Simulation summary

formula & space group & method & result \\
\hline
NbCuGa$_{2}$ & P4/mmm & r2SCAN & magnitude of C$_{Q}$(Cu) 21.7 MHz; position of the highest-frequency peak in the copper NQR spectrum 10.8 MHz; electric field gradient (EFG) V$_{zz}$ at gallium nuclei 9.06 ×10²¹ V/m²; (V$_{xx}$ − V$_{yy}$)/V$_{zz}$ at the Ga site 0.51; magnitude of C$_{Q}$(Ga) 37.4 MHz; position of the highest-frequency peak in the gallium NQR spectrum 19.5 MHz \\
BaLaSn3 & Cmcm & r2SCAN & magnitude of C$_{Q}$(La) 13.1 MHz; position of the highest-frequency peak in the lanthanum NQR spectrum 2.78 MHz \\
Co(NH$_{3}$)$_{2}$Cl$_{2}$ & C2/m & r²SCAN+U+rVV10 & magnitude of C$_{Q}$(Cl) 11.4 MHz; position of the highest-frequency peak in the chlorine NQR spectrum 5.80 MHz \\
CaLa$_{2}$MoO$_{6}$ & P2$_{1}$/c & r²SCAN+U & magnitude of C$_{Q}$(La) 64.4 MHz; position of the highest-frequency peak in the lanthanum NQR spectrum 13.7 MHz; electric field gradient (EFG) V$_{zz}$ at molybdenum nuclei -14.0 ×10²¹ V/m²; (V$_{xx}$ − V$_{yy}$)/V$_{zz}$ at the Mo site 0.12; magnitude of C$_{Q}$(Mo) 7.46 MHz; position of the highest-frequency peak in the molybdenum NQR spectrum 2.23 MHz \\